1. Cd₆S₂Te₃Se in P1, No. 1: PBEsol polycrystalline transverse sound velocity 1.655 km/s, Debye characteristic temperature from elastic data 179.1 K
2. LiAlSe₂O₈ in C2/m, No. 12: PBEsol polycrystalline transverse sound velocity 2.983 km/s, Debye characteristic temperature from elastic data 429.6 K
3. ZnCdAlGa3O8 in P-1: MACE-MPA-0 (machine-learned potential) polycrystalline transverse sound velocity 3.502 km/s, Debye characteristic temperature from elastic data 523.7 K
4. TaWCu₂ in Pm, No. 6: HSE06 polycrystalline transverse sound velocity 1.846 km/s, Debye characteristic temperature from elastic data 255.2 K
5. ScIn₂Te₂S₂ in Cm, No. 8: PET-OMat-S (machine-learned potential) polycrystalline transverse sound velocity 1.581 km/s, Debye characteristic temperature from elastic data 171.8 K
6. Y₂LuCd₃ in P3̄m1, No. 164: PET-OMat-S (machine-learned potential) polycrystalline transverse sound velocity 1.917 km/s, Debye characteristic temperature from elastic data 215.4 K
7. Sr3CaBi6 in C2: MACE-MPA-0 (machine-learned potential) polycrystalline transverse sound velocity 1.441 km/s, Debye characteristic temperature from elastic data 145.4 K
8. CsHI₂ in C2/c, No. 15: rVV10 polycrystalline transverse sound velocity 0.815 km/s, Debye characteristic temperature from elastic data 77.37 K
9. Y2IrSi in Amm2: HSE06 polycrystalline transverse sound velocity 2.156 km/s, Debye characteristic temperature from elastic data 257.4 K
10. InAl₃P₂Bi₂ in Amm2, No. 38: HSE06 polycrystalline transverse sound velocity 2.498 km/s, Debye characteristic temperature from elastic data 276.0 K
11. SnGeSi₂O₈ in P2/m, No. 10: r2SCAN polycrystalline transverse sound velocity 5.329 km/s, Debye characteristic temperature from elastic data 840.9 K
12. Fe₂Co₃Si in P3̄m1, No. 164: HSE06 polycrystalline transverse sound velocity 3.958 km/s, Debye characteristic temperature from elastic data 582.5 K
13. MgHg₂ZnTeS₃ in Cm, No. 8: PET-OMat-S (machine-learned potential) polycrystalline transverse sound velocity 1.793 km/s, Debye characteristic temperature from elastic data 201.0 K
14. PtTiCuAl in P4₂/mmc, No. 131: PBEsol polycrystalline transverse sound velocity 2.297 km/s, Debye characteristic temperature from elastic data 320.0 K
15. Rb₂CuAuO₄ in Amm2, No. 38: SevenNet-l3i5 (machine-learned potential) polycrystalline transverse sound velocity 1.692 km/s, Debye characteristic temperature from elastic data 202.3 K
16. HfZr₅Rh₄Cu₂ in I4mm, No. 107: PET-MAD-S 1.6 (machine-learned potential) polycrystalline transverse sound velocity 1.435 km/s, Debye characteristic temperature from elastic data 186.7 K
17. CsKIn2O2 in Cm: HSE06 polycrystalline transverse sound velocity 1.598 km/s, Debye characteristic temperature from elastic data 177.9 K
18. Co3GeAl2 in P4/mmm: HSE06 polycrystalline transverse sound velocity 3.499 km/s, Debye characteristic temperature from elastic data 511.6 K
19. Rb₂LaBiTe₃S in Pm, No. 6: PET-OMAD-S (machine-learned potential) polycrystalline transverse sound velocity 1.558 km/s, Debye characteristic temperature from elastic data 156.0 K
20. Ag₄TiTe₃S in Cm, No. 8: PBEsol polycrystalline transverse sound velocity 1.570 km/s, Debye characteristic temperature from elastic data 177.4 K, hole eff. mass (directional harmonic avg.) 0.880 m0
21. NbRuPtCu in Pmmm: PBEsol polycrystalline transverse sound velocity 2.917 km/s, Debye characteristic temperature from elastic data 401.4 K
22. InAlN₂ in P3m1, No. 156: PBEsol polycrystalline transverse sound velocity 3.715 km/s, Debye characteristic temperature from elastic data 527.1 K
23. EuMg₂Au in Cmcm, No. 63: PBEsol polycrystalline transverse sound velocity 1.870 km/s, Debye characteristic temperature from elastic data 215.7 K
24. NaLiMgCl₄ in P2/m, No. 10: PBEsol polycrystalline transverse sound velocity 2.538 km/s, Debye characteristic temperature from elastic data 301.6 K
25. Cu2Ga4As2Se3S in C2: PET-MAD-S 1.6 (machine-learned potential) polycrystalline transverse sound velocity 2.514 km/s, Debye characteristic temperature from elastic data 299.1 K
26. BaMgZnSe3 in Cmcm: PBEsol polycrystalline transverse sound velocity 2.025 km/s, Debye characteristic temperature from elastic data 232.0 K
27. Na₄ZnAsP in R3m, No. 160: PET-OMat-S (machine-learned potential) polycrystalline transverse sound velocity 2.274 km/s, Debye characteristic temperature from elastic data 253.3 K
28. LaGaSe₂ in Pmn2₁, No. 31: PBEsol polycrystalline transverse sound velocity 2.445 km/s, Debye characteristic temperature from elastic data 280.4 K
29. YAgTe₂ in P2₁2₁2₁, No. 19: PBEsol polycrystalline transverse sound velocity 1.796 km/s, Debye characteristic temperature from elastic data 196.1 K
30. SrCa₃S₄ in Cmmm, No. 65: BEEF-vdW polycrystalline transverse sound velocity 3.612 km/s, Debye characteristic temperature from elastic data 407.5 K
31. Gd₂AsO₂ in I4/mmm, No. 139: r2SCAN polycrystalline transverse sound velocity 2.036 km/s, Debye characteristic temperature from elastic data 255.6 K
32. Cs2CaBrClI2 in Immm: PBEsol polycrystalline transverse sound velocity 1.304 km/s, Debye characteristic temperature from elastic data 125.8 K